Compound; Space group; Theory; Minimum distance from Fe to its nearest neighbors [Å]; Maximum distance from Fe to its first-shell neighbors [Å]
FeTi2Si2; C2/m; r²SCAN; 2.189; 2.310